{"compound": "tetragonal Na2MgSnSe4", "space_group": "#121", "method": "GGA-PBEsol", "bulk modulus B [GPa]": 28}
{"compound": "(010)-oriented monoclinic NaInGe2N4 surface", "space_group": "#7", "system": "against: water", "method": "band alignment in G0W0 (on r2SCAN's bands)", "G0W0 driving force for photocatalytic hydrogen evolution at pH 7 [eV]": 0.66, "G0W0 driving force for oxygen evolution at pH 7 [eV]": 0.94, "G0W0 limiting driving force for water splitting at pH 7 [eV]": 0.66}
{"compound": "rhombohedral Cs2Th2As3", "space_group": "#166", "method": "r2SCAN+rVV10", "V/N [A^3/atom]": 40}
{"compound": "Ba2(AsO4)Cl", "space_group": "Pbcm", "method": "derived from a search for surface states (r2SCAN)", "semilocal Eg(surface)/Eg(bulk) [%]": 96}
{"compound": "tetragonal Li3Mg2Be2Al3S10", "space_group": "#122", "system": "neutral Mg vacancy, Mg-rich limit", "method": "r²SCAN", "defect formation enthalpy ΔHf [eV]": 6.3}
{"compound": "Na2Hf2As2O", "space_group": "I4/mmm", "method": "r²SCAN", "V/N [A^3/atom]": 20}
{"compound": "tetragonal Lu2RuAl", "space_group": "#123", "method": "r²SCAN", "net spin moment [Bohr magnetons per atom]": 0.0}
{"compound": "Mg3Mo4N8", "space_group": "P63/mmc", "system": "(20-23) surface", "method": "r²SCAN", "specific surface energy [J/m^2]": 2.0}